Simulation summary

methylated a-SiO$_2$ slab modeling SiOCH, bearing 2.8 Si-CH$_3$ groups and 1.4 OH groups per nm², reaction RuCpEt(CO)2 → Ru(C5H5)Et(CO)* + CO (RuCpEt(CO)2 = dicarbonyl(cyclopentadienyl)(ethyl)ruthenium) at a full inhibitor layer of (dimethylamino)trimethylsilane (bound by SiMe3(NMe2) + H* → SiC3H9* + C2H7N; 0.7 per nm²), surface cell area 1.45 nm², p = 10 Pa by transition-state theory on ωB97M-V//r2SCAN+rVV10 (remark: not checked against measurements; an unconfirmed saddle; one patch of a glass that a learned potential made; the slab may have a lower form; with estimated vibrations) -> log10 of the rate constant from the adsorbed state in s⁻¹ at 250 °C -6.8